Crystal	Case	Functional	Remark	Soft-mode frequency along the a axis [cm^-1]	b-axis soft-mode frequency [cm^-1]	Soft TO mode frequency for E ∥ c [cm^-1]	Fractional soft-mode contribution to ε_ion along a	Δε_soft/ε_ion along b	Fractional soft-mode contribution to ε_ion along c
TiO₂ (anatase, 16 f.u.) with 2 of the Ti sites occupied by Y and 1 of the O sites vacant	lowest arrangement found, stress-free, space group P1, the ideal anatase cell's axes a ≤ b	r2SCAN+rVV10	this method missed its lab check; the anatase cell is probably only metastable; functionals disagree on whether it's polar; the cell is polar, so this may be a frozen ferroelectric's response	247	258	307	0.14	0.23	0.13
rutile-structured TiO₂ with Ti-site Ge substitution (1 in 8 f.u.)	(110) film clamped to the lattice of MoO2, space group Cm, the ideal rutile cell's axes a ≤ b	PBEsol	the same calculation in r2SCAN+rVV10 missed its lab check; for one orientation of the dopants; the cell is polar, so this may be a frozen ferroelectric's response; r2SCAN+rVV10 missed a lab check of how strain shifts anatase's soft mode; undoped rutile TiO2 comes out much too soft	127	127	143	0.12	0.12	0.24
rutile TiO₂ with 2 Al_Ti and 1 V_O per 8-f.u. cell	lowest arrangement found, (101) film at -1% biaxial strain, space group P1, the ideal rutile cell's axes	LDA	the same calculation in r2SCAN+rVV10 missed its lab check; r2SCAN+rVV10 missed a lab check of how strain shifts anatase's soft mode; undoped rutile TiO2 comes out much too soft	119	119	155	0.10	0.11	0.53
rutile TiO2 with 1 Al for Ti and 1 Ta for Ti in 16 formula units	lowest arrangement found, stress-free, space group Fmmm, the ideal rutile cell's axes a ≤ b	LDA	the same calculation in r2SCAN+rVV10 missed its lab check; undoped rutile TiO2 comes out much too soft	78	78	83	0.19	0.19	0.13